DFT results

Crystal & Case & Theory & Remark & Thermochemical threshold energy at 0 K [eV] \\
\hline
gas-phase dissociative electron attachment e⁻ + APTES → CH3CH2OSi(CH2CH2)(OCH2CH3)2⁻ (rearranged) + CH2NH2 & parent molecule: (3-aminopropyl)triethoxysilane & B2GP-PLYP-D3(BJ)//ωB97X-D3(BJ) & not checked against measurements & 2.81 \\
gas-phase ion-pair formation e⁻ + InMe2(iBu) → InMe(iBu)⁺ + CH3⁻ + e⁻ & - & PBE0-D3(BJ)//ωB97X-D3(BJ) & not checked against measurements & 8.21 \\
process GaOF(g) + e⁻ → GaO(g) + F⁺(g) + 2e⁻ & - & CCSD(T)//ωB97X-D3(BJ) & not checked against measurements & 22.07 \\
gas-phase dissociative ionization e⁻ + InMe2(OiPr) → InMe(OiPr)⁺ + CH3 + 2 e⁻ & - & r²SCAN-D4//ωB97X-D3(BJ) & not checked against measurements & 8.74 \\
gas-phase dissociative electron attachment e⁻ + Se(OH)(OEt) → Se(OEt) + OH⁻ & - & ωB97M-V//ωB97X-D3(BJ) & not checked against measurements & 1.14 \\
gas-phase ion-pair formation e⁻ + HfCp(OH) → HfCp⁺ + OH⁻ + e⁻ & - & CCSD(T)//ωB97X-D3(BJ) & not checked against measurements; a ground state's spin is unsure & 10.03 \\
gas-phase dissociative electron attachment e⁻ + SiH3Et → SiH3⁻ + C2H5 & - & r²SCAN-D4//ωB97X-D3(BJ) & not checked against measurements & 1.96 \\
electron-induced dipolar dissociation of gaseous CFBr$_{2}$I into Br⁻ and CFBrI⁺ & - & PBE0-D3(BJ)//ωB97X-D3(BJ) & not checked against measurements & 6.99 \\
gas-phase dissociative ionization e⁻ + ZnEt(nBu) → Zn(nBu)⁺ + C2H5 + 2 e⁻ & - & B2GP-PLYP-D3(BJ)//ωB97X-D3(BJ) & not checked against measurements & 9.52 \\
gas-phase dissociative electron attachment e⁻ + Ru(NMe2) → Ru⁻ + NMe2 & - & B2GP-PLYP-D3(BJ)//ωB97X-D3(BJ) & not checked against measurements; an atom's spin-orbit lowering may be too small & 1.44 \\
electron-impact cracking of PtO(OH) gas to PtO⁺ + OH + 2e⁻ & - & B2GP-PLYP-D3(BJ)//ωB97X-D3(BJ) & not checked against measurements; spin-contaminated & 13.30 \\
the gas-phase dissociative electron attachment e⁻ + ZrCl4(AsH3) → ZrCl4⁻ + AsH3 & - & B2GP-PLYP-D3(BJ)//ωB97X-D3(BJ) & not checked against measurements & -1.09 \\
gas-phase dissociative electron attachment e⁻ + C5Me5H → C5Me5 + H⁻ & parent molecule: pentamethylcyclopentadiene & r²SCAN-D4//ωB97X-D3(BJ) & not checked against measurements & 2.38 \\
electron-induced dipolar dissociation of gaseous TiBr$_{3}$ into Br⁻ and TiBr$_{2}$⁺ & - & r²SCAN-D4//ωB97X-D3(BJ) & not checked against measurements & 8.49 \\
gas-phase ion-pair formation e⁻ + TiCl3(acac) → TiCl3⁻ + acac⁺ (rearranged) + e⁻ & acac: acetylacetonato & B2GP-PLYP-D3(BJ)//ωB97X-D3(BJ) & not checked against measurements & 10.43 \\
gas-phase dissociative ionization e⁻ + GeMe2Et → GeMeEt⁺ + CH3 + 2 e⁻ & - & B2GP-PLYP-D3(BJ)//ωB97X-D3(BJ) & not checked against measurements & 9.70 \\
gas-phase dissociative ionization e⁻ + GeCl(OMe) → GeCl⁺ + OCH3 + 2 e⁻ & - & CCSD(T)//ωB97X-D3(BJ) & not checked against measurements & 11.37 \\
gas-phase dissociative ionization e⁻ + PH(NHMe)2 → PH(NHMe)⁺ + NHMe + 2 e⁻ & - & r²SCAN-D4//ωB97X-D3(BJ) & not checked against measurements & 9.94 \\
gas-phase electron-impact dissociative ionization Rh(NH$_{2}$) + e⁻ → NH$_{2}$⁺ + Rh + 2e⁻ & - & r²SCAN-D4//ωB97X-D3(BJ) & not checked against measurements; a ground state's spin is unsure; an atom's spin-orbit lowering may be too small & 13.66 \\
the gas-phase dissociative electron attachment e⁻ + GeF2Br → GeF2⁻ + Br & - & CCSD(T)//ωB97X-D3(BJ) & not checked against measurements & 0.30 \\
electron-induced dipolar dissociation of gaseous HCS into H⁻ and CS⁺ & - & PBE0-D3(BJ)//ωB97X-D3(BJ) & not checked against measurements & 13.08 \\
gas-phase dissociative electron attachment e⁻ + InMe2Et → InMe2⁻ + C2H5 & - & r²SCAN-D4//ωB97X-D3(BJ) & not checked against measurements & 0.99 \\
the gas-phase dissociative electron attachment e⁻ + Ta(OMe)3 → Ta(OMe)2⁻ + OCH3 & - & r²SCAN-D4//ωB97X-D3(BJ) & not checked against measurements; a ground state's spin is unsure & 4.38 \\
the gas-phase dissociative ionization e⁻ + tBuF → CH3CFCH3⁺ + CH3 + 2 e⁻ & parent molecule: tert-butyl fluoride & CCSD(T)//ωB97X-D3(BJ) & - & 10.99 \\
gas-phase dissociative ionization e⁻ + AsH(NHMe)2 → As(NHMe)2⁺ + H + 2 e⁻ & - & r²SCAN-D4//ωB97X-D3(BJ) & not checked against measurements & 8.70 \\
the gas-phase dissociative ionization e⁻ + i-C3F7 → CF3CCF3⁺ (rearranged) + F + 2 e⁻ & parent molecule: heptafluoroisopropyl radical & B2GP-PLYP-D3(BJ)//ωB97X-D3(BJ) & not checked against measurements & 13.19 \\
gas-phase electron–SiH$_{2}$(AsH$_{3}$) collision process yielding the SiH(AsH$_{3}$)⁺ fragment ion, a neutral H atom and 2 free electrons & - & PBE0-D3(BJ)//ωB97X-D3(BJ) & not checked against measurements & 10.06 \\
electron-impact cracking of Ir(SiH$_{3}$)(CO) gas to Ir(CO)⁺ + SiH$_{3}$ + 2e⁻ & - & B2GP-PLYP-D3(BJ)//ωB97X-D3(BJ) & not checked against measurements; includes a large, rough spin-orbit shift & 11.78 \\
gas-phase dissociative ionization e⁻ + MoCpBr2 → MoCpBr + Br⁺ + 2 e⁻ & - & B2GP-PLYP-D3(BJ)//ωB97X-D3(BJ) & not checked against measurements & 14.97 \\
gas-phase dissociative ionization e⁻ + ZnEt(OMe) → ZnEt + OCH3⁺ (rearranged) + 2 e⁻ & - & r²SCAN-D4//ωB97X-D3(BJ) & not checked against measurements & 10.88 \\
electron-impact cracking of TeH(NCO) gas to TeH⁺ + NCO + 2e⁻ & - & B2GP-PLYP-D3(BJ)//ωB97X-D3(BJ) & not checked against measurements & 11.48 \\
gas-phase negative ion formation via e⁻ + MoHCl → MoCl⁻ + H & - & PBE0-D3(BJ)//ωB97X-D3(BJ) & not checked against measurements; a ground state's spin is unsure & 1.22 \\